Computed values

Q: What does rev-vdW-DF2 give for the band of the bend of SiH bonded to three Si (the lower in wavenumber of 2 such; one mode per cell) at the reacting site before the step SiH3CH3(g) → SiH2CH3* + H* (at two bonded surface atoms (bare Si and bare Si)) on Si(110) covered with hydrogen except at the reacting site (1.3 nm² cell) (remark: not checked against measurements)?
A: The surface-normal component of the infrared intensity per cell is 0.5 km/mol.

Task: estimate the r2SCAN+rVV10 result for the band of the antisymmetric deformation of CH3 bonded to O (4 modes per cell) at the reacting site after the step O-H* + SiPh(OMe)3 → O-SiPh(OMe)2* + MeOH on hydroxylated α-cristobalite SiO2(101) (single silanols, 4.9 OH/nm²) (1.6 nm² cell) (remark: not checked against measurements; the product may have lower forms).
Answer: surface-normal component of the infrared intensity per cell 6.6 km/mol

Q: What does rev-vdW-DF2 give for the band of the O-H stretch of hydrogen-bonded OH bonded to two Al (the highest in wavenumber of 3 such; one mode per cell) at the reacting site after the step O-H* + MoF6 → O-MoF5* + HF on hydroxylated α-Al2O3(0001) (15.3 bridging OH/nm²) (1.4 nm² cell) (remark: not checked against measurements; the product may have lower forms)?
A: The surface-normal component of the infrared intensity per cell is 71 km/mol.

Task: estimate the DFT (PBEsol) result for the band of the skeletal bend at Ge bonded to three Ge and O (mixed with the Hf-O stretch of OH bonded to Ge and Hf; antisymmetric Hf-Cl stretch of Cl bonded to Hf; one mode per cell) at the reacting site after the step O-H* + HfCl4 → O-HfCl3* + HCl on Ge(100)-(2×1) with 0.5 ML OH and 0.5 ML H (one of each on every dimer, OH all on one side of the row) (1.3 nm² cell) (remark: not checked against measurements; the product may have lower forms).
Answer: surface-normal component of the infrared intensity per cell 1.3 km/mol

Task: estimate the rev-vdW-DF2 result for the band of the N-C stretch of CH2 bonded to C and N (mixed with the N-C stretch of CH3 bonded to N; skeletal bend at Si bonded to four N; the highest in wavenumber of 3 such; one mode per cell) at the reacting site after the step Hf(NEtMe)4 → Hf(NEtMe)3* + NEtMe* on bare β-Si3N4(0001) (1.5 nm² cell) (remark: not checked against measurements; the product may have lower forms).
Answer: surface-normal component of the infrared intensity per cell 0.2 km/mol

Q: What does r2SCAN+rVV10 give for the band of the bend of OH bonded to two Hf (mixed with the bend of CH bonded to two C; the higher in wavenumber of 2 such; one mode per cell) at the reacting site after the step OH* + aniline → NHPh* + H2O on hydroxylated monoclinic HfO2(-111) with terminal and bridging OH densities of 2.3 and 2.3 nm⁻² respectively (1.3 nm² cell) (remark: not checked against measurements; the product may have lower forms)?
A: The surface-normal component of the infrared intensity per cell is 12 km/mol.